{"compound": "a-MoO₃ with 4.1 OH/nm² (Mo native oxide model)", "system": "reaction Hf(NMe2)4 → Hf(NMe2)3* + NMe2* (Hf(NMe2)4 = tetrakis(dimethylamido)hafnium) at a full inhibitor layer of acetic acid (bound by AcOH + OH* → C2H3O2* + H2O; 4.1 per nm²), less one molecule per cell,, cell footprint 1.46 nm², gas pressure set to 10 Pa", "method": "transition-state theory on r²SCAN+rVV10", "remark": "not checked against measurements; from a constrained structure, not a true saddle; its electronic state is in doubt; one patch of a glass that a learned potential made; the reference layer relaxed to a lower form; with estimated vibrations", "log10 of the forward prefactor in s⁻¹ at 250 °C, with the adsorbed state as the initial state": 11.2, "lg(k/s⁻¹) for the reaction starting from the adsorbed state, 250 °C": 5.8}
{"compound": "surface-bound C₂H₅ on the (0001) facet of ruthenium", "system": "in-plane cell area 1.02 nm²", "method": "RPBE//rev-vdW-DF2", "remark": "at best metastable in rev-vdW-DF2; a forced packing, past saturation", "average formation energy per adsorbate at a coverage of 9.8 nm⁻², relative to gas-phase CH₄ and H₂ [eV]": 3.08, "average formation energy per adsorbate at a coverage of 10.8 nm⁻², relative to gas-phase CH₄ and H₂ [eV]": 3.55}
{"compound": "a-HfO₂ with an OH site density of 6.7 sites/nm²", "system": "reaction O-H* + Ru(tmm)(CO)3 → O-Ru(CO)3(tmm·H)* (Ru(tmm)(CO)3 = tricarbonyl(trimethylenemethane)ruthenium) at a full inhibitor layer of aniline (bound by aniline + OH* → C6H6N* + H2O; 4.2 per nm²), cell footprint 1.19 nm², gas pressure set to 10 Pa", "method": "transition-state theory on optB88-vdW//r²SCAN+rVV10", "remark": "not checked against measurements; from a constrained structure, not a true saddle; one patch of a glass that a learned potential made; the final products' energy is unknown; with estimated vibrations", "log10 of the net rate per site in s⁻¹ at 150 °C, for this reaction in the absence of competing ones": -47.8, "log10 of the net rate per site in s⁻¹ at 250 °C, for this reaction in the absence of competing ones": -39.0, "log10 of the net rate per site in s⁻¹ at 350 °C, for this reaction in the absence of competing ones": -33.0}
{"compound": "the reaction Ir(acac)(CO)2* + O* → Ir(CO)2* + CH3C(O)2CHC(CH3)O* on Ir(211)", "system": "acac: acetylacetonate", "method": "rev-vdW-DF2", "remark": "this method puts whole depositions too far uphill", "energy of reaction with all species adsorbed separately [eV]": 0.47}
{"compound": "the gas-phase dissociative electron attachment e⁻ + SH(NMe2) → SH + NMe2⁻", "method": "r²SCAN-D4//ωB97X-D3(BJ)", "remark": "not checked against measurements", "minimum energy thermochemically required for the reaction at 0 K [eV]": 1.86}
{"compound": "a-SiO₂ terminated by OH at an areal density of 4.1 nm⁻²", "system": "band of the O-H stretch of weakly hydrogen-bonded OH bonded to Si (one mode per cell), in-plane cell area of 1.5 nm²", "method": "rev-vdW-DF2", "remark": "not checked against measurements; one small patch, and a learned potential made the glass", "IR intensity per cell with the field normal to the surface [km/mol]": 7.7}
{"compound": "SiBr3CH3 adsorbed on Si-terminated NbSi2(10-12)", "method": "rev-vdW-DF2", "remark": "this method missed its lab check", "adsorption energy E_ads (negative = bound) [eV]": -0.49, "formation energy (gas-phase reference states: CH₄, SiH₄, HBr, H₂) [eV]": -2.74}
{"compound": "wurtzite-type GaN with scandium substituted on 16.7% of the cation sites", "system": "biaxially strained (-3%) (0001) film, single Ga₄₀Sc₈N₄₈ SQS, coherent polarization reversal through the layered hexagonal phase", "method": "r²SCAN", "switched charge density along c divided by two (Ps) [μC cm⁻²]": 138.9}
{"compound": "gaseous La(OMe)2", "system": "name: dimethoxolanthanum", "method": "ωB97X-D3(BJ)", "zero-point energy [eV]": 2.227}
{"compound": "cubic Ag (metallic silver)", "space_group": "Fm3̄m", "system": "Li_Ag at the ISF on the (111) plane, relative to the bulk site", "method": "PBEsol on rescaled r²SCAN geometries (VASP)", "remark": "not checked against measurements", "relative energy of the site with local hexagonal stacking at a distance of 1.2 Å from the middle of the fault [eV]": -0.005, "E_seg (cubic stacking, 3.6 Å from the fault midplane) [eV]": 0.001}
{"compound": "wurtzite-type GaN with yttrium substituted on 16.7% of the cation sites", "system": "(0001) film, +3% epitaxial strain, one Ga₄₀Y₈N₄₈ SQS supercell", "method": "r²SCAN+rVV10", "remark": "this method missed its lab check", "εxx^∞ (x ⊥ c)": 5.99, "electronic dielectric constant along [0001]": 5.93}
{"compound": "3-atom tungsten cluster on the (111) surface of rhodium", "system": "most stable cluster geometry obtained, surface reaction not included", "method": "PBEsol", "remark": "the same calculation in r2SCAN+rVV10 missed its lab check", "energy gain per atom on clustering of isolated adatoms (positive if clustering is favourable) [eV]": 0.28, "energy to remove one atom from the cluster as an isolated adatom [eV]": 1.06, "E/atom above the bulk metal [eV]": 1.60, "energy released per atom on forming the adsorbed cluster from free gas-phase atoms (positive if exothermic) [eV]": 7.54}
{"compound": "amorphous ternary oxide containing indium and gallium in a mole ratio of 3 to 1", "system": "O atom (bonded to 1 In and 2 Ga at 1.84 to 2.16 Å), defect-free quenched configuration #2", "method": "r²SCAN", "remark": "such values missed their lab check; a learned potential made the glass", "oxygen-17 quadrupolar coupling C_Q [MHz]": 5.33, "EFG tensor asymmetry": 0.57}
{"compound": "2H-tungsten(IV) selenide", "system": "germanium replacing tungsten", "method": "r²SCAN+rVV10 with HSE06 band edges", "(-1/-2) thermodynamic transition level above the valence band edge [eV]": 0.92, "(-1/-2) thermodynamic transition level below the conduction band edge [eV]": 0.58}
{"compound": "TiAl thermal ALD (Ti(C₆H₆)₂ → Al(CH₃)₂Cl → H₂) on Al-terminated gamma-TiAl(110)", "system": "doses: 10 Pa for 2 s then 100 Pa for 10 s then 100 Pa for 10 s, with 5 s purges", "method": "a mean-field microkinetic model on r²SCAN+rVV10//rev-vdW-DF2 (worse than guessing on published processes)", "remark": "this model missed its lab check; the model has no sink for the precursor's carbon, so any that stays limits growth; saturation is unsure, as dense layers rebuild the surface; the slab's lower magnetic state isn't used; the cycles deposit an excess of the co-reactant's metal, with solid C favoured; the co-reactant alone keeps depositing its own metal", "net Al loading per cycle at T = 300 °C [atoms/nm²]": 6.7, "net Ti loading per cycle at T = 300 °C [atoms/nm²]": 0.00, "net Al loading per cycle at T = 400 °C [atoms/nm²]": 110, "net Ti loading per cycle at T = 400 °C [atoms/nm²]": 0.00}
{"compound": "gas-phase dissociative ionization e⁻ + SnCl2(NHMe2) → SnCl(NHMe2) + Cl⁺ + 2 e⁻", "method": "ωB97M-V//ωB97X-D3(BJ)", "remark": "not checked against measurements", "minimum energy thermochemically required for the reaction at 0 K [eV]": 17.18}
{"compound": "vapor-phase oxidative addition (OA) step RhCl(CO) + CH₃CH₂I → Rh(C₂H₅)ClI(CO)", "method": "r²SCAN-D4//ωB97X-D3(BJ)", "remark": "the same calculation in ωB97M-V missed its lab check on transition metals' reaction enthalpies", "reaction enthalpy ΔHr (298 K) [kJ mol⁻¹]": -200.7}
{"compound": "loss of the CH₃CH(CH₂)CH₃ ligand from Al(CH₃CH(CH₂)CH₃)I2* to form AlI₂* and CH₃CH(CH₂)CH₃* on the Al-terminated (110) surface of Al₃Ta", "method": "rev-vdW-DF2", "remark": "this method puts whole depositions too far uphill", "energy of reaction with all species adsorbed separately [eV]": 0.46}
{"compound": "cubic yttrium sesquioxide", "space_group": "Ia3̄", "system": "nitrogen replacing oxygen, charge +3, spin 1, about C1 symmetry, nucleus: Y with 5 O at 2.15 to 2.30 Å and 1 N at 2.72 Å, 2.72 Å from the atom with the most spin", "method": "HSE06", "remark": "this charge is never the stable one; the isotropic part lacks core polarization", "isotropic hyperfine constant a of yttrium-89 [MHz]": -1.59, "anisotropic ⁸⁹Y hyperfine parameter b (A∥ = a + 2b) [MHz]": -0.97}
{"compound": "free pair of neutral aluminum and potassium atoms", "system": "lowest electronic state found, unrestricted calculation", "method": "scalar-relativistic r²SCAN", "excess of α over β electrons at an interatomic distance of 0.125 Å": 0.00, "excess of α over β electrons at an interatomic distance of 0.15 Å": 2, "excess of α over β electrons at an interatomic distance of 0.2 Å": 0.00, "excess of α over β electrons at an interatomic distance of 0.25 Å": 0.00, "excess of α over β electrons at an interatomic distance of 0.3 Å": 0.00, "excess of α over β electrons at an interatomic distance of 0.35 Å": 0.00}
{"compound": "gas-phase reaction Ru(C2H5)Cp(CO) + Si(OOH)(OSiH3)3 → RuH(OOSi(OSiH3)3)(C2H5)Cp(CO)", "system": "second reactant: a molecular model of a hydroperoxide; surface modeled: silica", "method": "transition-state theory with Eckart tunneling on PBE0-D3(BJ)//ωB97X-D3(BJ)", "remark": "not checked against measurements", "decadic logarithm of the reaction rate constant in cm³ per molecule per second at 100 °C in the high-pressure limit": -24.1, "decadic logarithm of the reaction rate constant in cm³ per molecule per second at 200 °C in the high-pressure limit": -22.7, "decadic logarithm of the reaction rate constant in cm³ per molecule per second at 300 °C in the high-pressure limit": -21.7, "decadic logarithm of the reaction rate constant in cm³ per molecule per second at 400 °C in the high-pressure limit": -21.0}
{"compound": "AlMeCl2 adsorbed on bare RuAl(110)", "system": "coverage 1.00 per nm², intact", "method": "vdW-DF2", "remark": "the same calculation in r2SCAN+rVV10 missed its lab check; counts from the monomer, though the vapour can be largely dimers; at best metastable, as a reacted form is lower in r2SCAN+rVV10", "adsorption energy (negative if bound) [eV]": -1.31}
{"compound": "cation-deficient wurtzite Al₀.₇₅Sc₀.₂₅N with 6.25% of cation sites vacant to compensate Hf on 18.8% of cation sites", "system": "relaxed lattice parameters and positions (zero stress), one Al₂₄Sc₁₂Hf₉N₄₈ SQS, no configurational averaging", "method": "r²SCAN+rVV10", "longitudinal sound velocity v33^D [km s⁻¹]": 6.66}
{"compound": "GaF₃ bulk", "space_group": "R-3c", "system": "etch reaction GaF3(s) + 3 CH3OH(g) → Ga(OCH3)3(g) + 3 HF(g)", "method": "rev-vdW-DF2//r²SCAN+rVV10", "remark": "only r2SCAN+rVV10 has a lab check's verdict", "overall reaction energy per removed atom [eV]": 2.95}
{"compound": "gas-phase dissociation TiCl(OMe)2 → TiCl(OMe) + OCH3", "method": "ωB97M-V//ωB97X-D3(BJ)", "remark": "not checked against measurements", "D_0 [eV]": 4.50}
{"compound": "InGaZnO₄ (amorphous, quench rate = 270 K/ps)", "system": "O atom (bonded to 1 In and 2 Zn; 3.47 Å from the defect) at an O vacancy holding one H (charge +1; as H on metal; the missing O was bonded to 1 In, 1 Ga and 2 Zn; nearest metals Ga at 1.9 Å, Zn at 2.4 Å, Zn at 2.5 Å, In at 2.8 Å and Ga at 3.3 Å)", "method": "LAK on r²SCAN geometries", "remark": "such values missed their lab check; a learned potential made the glass", "oxygen-17 quadrupolar coupling C_Q [MHz]": 4.36}
{"compound": "the reaction Mo(acac)3(g) + 18 N2O(g) → Mo(s) + 9 CO2(g) + 6 CO(g) + 21/2 H2(g) + 18 N2(g)", "system": "acac: acetylacetonate", "method": "optB88-vdW//rev-vdW-DF2", "remark": "this method missed its lab check, putting depositions too far uphill", "ΔE_rxn (electronic) [eV]": -31.66, "ΔG_rxn (200 °C, each gas at 1 bar) [eV]": -51.35, "ΔG_rxn (300 °C, each gas at 1 bar) [eV]": -54.78, "ΔG_rxn (400 °C, each gas at 1 bar) [eV]": -58.25}
{"compound": "Si(111) with a monolayer of F (one on each outermost Si atom)", "system": "etch step (*Si)SiF3 + H2O(g) → *SiH + SiF3(OH)(g) (H2O breaking the last Si-Si back bond; once the site has reacted with 2 F2), simulation cell of 1.15 nm²", "method": "r²SCAN+rVV10", "remark": "an adsorbed atom starts beneath the surface; other bonds change too", "ZPE correction to Ea (adsorbed state → TS) [eV]": 0.05, "vibrational zero-point correction to the saddle-point energy relative to the infinitely separated reactants [eV]": 0.13}
{"compound": "a-In-Ga-Zn-O (In:Ga:Zn = 3:2:1) containing an H_i defect", "system": "structure 3, 174 atoms per cell", "method": "HSE06 + transition-state theory with r²SCAN prefactors", "remark": "a learned potential made the glass; the activation energy is too high, to judge by measurements", "log₁₀(D / cm² s⁻¹) in charge state +1 at 100 °C": -20.1, "log₁₀(D / cm² s⁻¹) in charge state +1 at 200 °C": -15.8, "log₁₀(D / cm² s⁻¹) in charge state +1 at 300 °C": -13.0, "log₁₀(D / cm² s⁻¹) in charge state +1 at 400 °C": -11.1}
{"compound": "1st TS for Ge-Si cleavage with HF₂⁻(aq) as the etching species and the Ge(SiH₃)(OH)₂-SiH₃ cluster standing in for SiGe", "system": "2 further explicit waters, etchant at 1 mol/L, associative path; at this point: Ge-F forms and 3 H transfers", "method": "ωB97M-V/SMD//B3LYP-D4", "Wiberg bond index of the Ge–Si bond to the leaving group": 0.95, "intrinsic atomic orbital (IAO) charge on the Ge center [e]": 0.83, "IAO partial charge of the leaving silicon atom [e]": 0.45, "Wiberg index of the developing Ge···F bond": 0.05}
{"compound": "MoO₂Cl₂/Ge(100)-(2×1)-H (one H bonded to each dimer atom)", "system": "intact molecule, surface coverage 0.78 nm^-2", "method": "r²SCAN+rVV10", "remark": "at best metastable, as a reacted form is lower in r2SCAN+rVV10", "Bader net charge on the adsorbed molecule or its fragments [e]": -0.09, "ΔE_vac on adsorption [eV]": 0.10}
{"compound": "oxygen-vacancy–nitrogen complex near the interface of an amorphous HfO₂ film on amorphous InGaZn₄O₇", "system": "d_int = 6.7 Å (in a-InGaZn₄O₇, from interface #1)", "method": "HSE06", "remark": "one site in one model", "total spin moment in charge state 0 [μB]": 1, "N–Ga bond length, the shortest bond of the N atom, in charge state 0 [Å]": 1.9, "IAO-based partial atomic charge on N at total charge 0 [e]": -0.84, "largest Hirshfeld-projected spin on any one atom, an N atom, charge state 0 [μB]": 0.74}